First-principles data

AsSe2S in P1 by vdW-DF-cx → net magnetic moment μ 0.00 μB per atom
Cu2 Mo1 O4 in P-1 by DFT-r2SCAN → net magnetic moment μ 0.00 μB per atom
Cr1 In17 Mo3 O36 in P1 by DFT-r2SCAN (remark: the magnetic order is undecided) → net magnetic moment μ 0.05 μB per atom
Bi1 H1 Ti1 in P4/nmm by rev-vdW-DF2 → net magnetic moment μ 0.00 μB per atom
S1 Te1 Zn2 in Cm by DFT-r2SCAN → net magnetic moment μ 0.00 μB per atom
As1 In1 Se1 in Pnma by HSE06+D3 → net magnetic moment μ 0.00 μB per atom
Ag6 Mg3 Zn1 in P2_1/m by DFT-r2SCAN → net magnetic moment μ 0.00 μB per atom
Co3 Mn4 in R-3 by DFT-r2SCAN → net magnetic moment μ 1.87 μB per atom
Ni6 Y3 Zn5 in Immm by DFT-r2SCAN → net magnetic moment μ 0.00 μB per atom
SrLa3Ru in Cmmm by DFT-r2SCAN → net magnetic moment μ 0.00 μB per atom
lepidocrocite (FeO2H) in Cmcm by r2SCAN+U → net magnetic moment μ 0.00 μB per atom
Cu1 O1 Zr6 in P-1 by r2SCAN+rVV10 → net magnetic moment μ 0.00 μB per atom